Within PBE+D3(BJ), a Te atom occupying an I lattice site (Te_{I}) in InVP2I2 in P-6m2 (1 out of 8) is found to have a substitution energy of 0.98 eV.
Within GGA-PBEsol, a P atom occupying a N lattice site (PN) in ScTaN2 in P6_3/mmc (1 out of 16) is found to have a substitution energy of 3.99 eV.
Within GGA-PBE, a P atom occupying a Si lattice site (PSi) (site 4 of 8) in SnGe3Si8 in P3m1 (1 out of 24) is found to have a substitution energy of 0.42 eV.
Within optB88-vdW, an In atom occupying a Ga lattice site (InGa) in GaAl in Aem2 (1 out of 16) (remark: doubtful: it includes the strain energy of another functional's geometry) is found to have a substitution energy of 0.38 eV.
Within r²SCAN, Cl substituting for O in MgCr2O4 in I41/amd (1 in 16) is found to have a substitution energy of 4.77 eV.
A Sb atom occupying a Ta lattice site (SbTa) in ZrTaTe4 in P-3m1 (1 out of 4) was studied in r²SCAN (remark: doubtful: it includes the strain energy of another functional's geometry), where its substitution energy equals 0.85 eV.
Within PET-MAD-S 1.6 (machine-learned potential), Pb substituting for Ba in BaSrIn2O5 in Cc (1 in 4) is found to have a substitution energy of 4.13 eV.
An Al atom occupying a Si lattice site (AlSi) in GeSiO4 in I-4 (1 out of 5) was studied in GGA-PBE (remark: doubtful), where its substitution energy equals 2.48 eV.
Y substituting for Sr in cubic SrTiO3 in Pm-3m (1 in 8) was studied in r²SCAN, where its substitution energy equals -0.09 eV.
Zn substituting for Al (site 2 of 4) in InAl4As4Sb in Imm2 (1 in 12) was studied in DFT-LDA, where its substitution energy equals 0.79 eV.
Within GGA-PBEsol, a Cu atom occupying a Cd lattice site (CuCd) in ZnCdGeSiO6 in R3 (1 out of 4) is found to have a substitution energy of 1.80 eV.
A C atom occupying a B lattice site (CB) (next to 2 B, 3 Fe and 4 Ni) in FeNiB2 in Pmn2_1 (1 out of 16) was studied in GGA-PBE, where its substitution energy equals 1.96 eV.